Simulation summary

We ran DFT-r2SCAN on cubic Laves phase EuIr2 and found that its site moments (Eu) is 6.68 μB and its site moments (Ir) is -0.37 μB.